{"formula": "ordered MoS0.25Se1.75", "sg": "Cm", "xc": "DFT (LDA)", "calculated widest gap near the Fermi level [eV]": 0.706, "calculated gap between filled and empty levels [eV]": 0.706}
{"formula": "calcite LuBO3", "case": "Ge replacing B, 1 out of 6", "xc": "PBE0@PBE", "remark": "doubtful", "calculated widest gap near the Fermi level [eV]": 2.783}
{"formula": "ordered AlSb0.5P0.1As0.4", "sg": "P1", "xc": "HSE06@PBE", "calculated widest gap near the Fermi level [eV]": 1.642, "calculated gap between filled and empty levels [eV]": 1.642}
{"formula": "HgCd5S6", "sg": "Cm", "case": "neutral Cd monovacancy (site 3 of 5), 24-atom supercell", "xc": "DFT-HSE06", "remark": "doubtful: the moment doesn't fit the electron count, so bands are partly filled on this k-mesh", "calculated widest gap near the Fermi level [eV]": 1.595, "calculated gap between filled and empty levels [eV]": 0.000, "net spin moment of the cell [μB]": 0.507, "largest spin moment on one atom [μB]": 0.208}
{"formula": "6H-SiC", "sg": "P63mc", "case": "neutral O interstitial, 48-atom cell", "xc": "DFT-r2SCAN", "calculated widest gap near the Fermi level [eV]": 1.882, "calculated gap between filled and empty levels [eV]": 1.882, "expt.": "undoped SiC (6H, P63mc): band gap = 2.86 eV (298 K, indirect)"}
{"formula": "ordered WSe1.25Te0.75", "sg": "Pm", "case": "neutral Te monovacancy (site 2 of 3), 24-atom supercell", "xc": "PBE0", "calculated widest gap near the Fermi level [eV]": 1.575, "calculated gap between filled and empty levels [eV]": 1.575}
{"formula": "Na3OCl", "sg": "Pm-3m", "case": "neutral Li interstitial, 40-atom cell", "xc": "r²SCAN+D3(BJ)-ATM", "calculated widest gap near the Fermi level [eV]": 2.609, "calculated gap between filled and empty levels [eV]": 0.000}
{"formula": "YLa3O6", "sg": "P3m1", "xc": "HSE06@PBE", "calculated widest gap near the Fermi level [eV]": 5.643, "calculated gap between filled and empty levels [eV]": 5.643}